DFT results

compound	system	functional	remark	log10 of the pre-exponential factor for the reaction from the adsorbed state in s⁻¹ at 250 °C	base-10 logarithm of the unimolecular rate constant from the adsorbed state in s⁻¹ at 250 °C
amorphous Si₃N₄ with 4.3×10¹⁴ cm⁻² NH₂ and 4.3×10¹⁴ cm⁻² NH	reaction [C2F3O2]* + HfCl4 → Cl* + [C2F3O2]HfCl3 at a full inhibitor layer of CF3COOH (bound by CF3COOH + NH2* → C2O2F3* + NH3; 3.4 per nm²), surface cell area 1.16 nm², p = 10 Pa	transition-state theory on r2SCAN+rVV10	not checked against measurements; its edge-sharing tetrahedra may be unusually reactive; one patch of a glass that a learned potential made; the slab has a lower form; with estimated vibrations	13.1	-7.0
amorphous SiO₂ with 4.1 OH per 100 Å² of surface	reaction O-H* + HfCpCl3 → O-HfCl3* + CpH (HfCpCl3 = trichloro(cyclopentadienyl)hafnium) at a full inhibitor layer of bis(dimethylamino)dimethylsilane (bound by SiMe2(NMe2)2 + H* → SiC4H12N* + C2H7N; 2.1 per nm²), less one molecule per cell,, surface cell area 1.45 nm², p = 10 Pa	transition-state theory on r2SCAN+rVV10	not checked against measurements; one patch of a glass that a learned potential made; the reference layer relaxed to a lower form; the slab has a lower form; with estimated vibrations	11.4	-2.8
Ru(0001) (clean surface)	reaction Ru(tmm)(CO)3 → Ru(tmm)(CO)2* + CO* (Ru(tmm)(CO)3 = tricarbonyl(trimethylenemethane)ruthenium) at a full inhibitor layer of acetic acid (bound by AcOH → C2H3O2* + ½ H2; 7.6 per nm²), less one molecule per cell,, surface cell area 1.57 nm², p = 10 Pa	transition-state theory on r2SCAN+rVV10	not checked against measurements; from a constrained structure, not a true saddle; the inhibitors move aside, over an unknown barrier; with estimated vibrations	12.5	-12.3
bare W(110)	reaction [C2H3O2]* + Hf(OiPr)4 → OiPr* + [C2H3O2]Hf(OiPr)3* (Hf(OiPr)4 = tetraisopropoxohafnium) at a full inhibitor layer of acetic acid (bound by AcOH → C2H3O2* + ½ H2; 7.4 per nm²), less one molecule per cell,, 1.48 nm² cell, gas at 10 Pa	transition-state theory on r2SCAN+rVV10	not checked against measurements; from a constrained structure, not a true saddle; with estimated vibrations	10.3	-29.9
Cu(111) (clean surface)	reaction Hf(OtBu)4 → Hf(OtBu)3* + OtBu* (Hf(OtBu)4 = tetrakis(tert-butoxo)hafnium) at a full inhibitor layer of acetylacetone (enol) (bound by Hacac → C5H7O2* + ½ H2; 2.7 per nm²), surface cell area 1.48 nm², p = 10 Pa	transition-state theory on r2SCAN+rVV10	not checked against measurements; an unconfirmed saddle; the inhibitors move aside, over an unknown barrier; with estimated vibrations	12.7	-4.4